Calculated properties

When Ru at the Σ3(111)[1-10] coherent twin boundary in fcc Ir (on Ir sites, solute coverage 5.21 atoms/nm²) is calculated with r2SCAN meta-GGA (remark: the solute's site lies off the boundary plane), the shortest Ru-Ir distance is 2.70 Å, the Bader charge of the Ru solute is 0.35 e and the expansion normal to the boundary, relative to the clean one is -0.03 Å.